| crystal | space group | theory | remark | ΔHf [eV per atom] |
|---|---|---|---|---|
| Ni4CdO7 | C2/c | PBE+U | - | -0.8 |
| Sn2GeN4 | P2_1/m | PET-OMAD-S (machine-learned potential) | - | 0.1 |
| Ni3Pt3Fe2 | P4mm | SevenNet-l3i5 (machine-learned potential) | - | -0.1 |
| ZnNi4La | P-6m2 | optB88-vdW | doubtful: it includes the strain energy of another functional's geometry | -0.4 |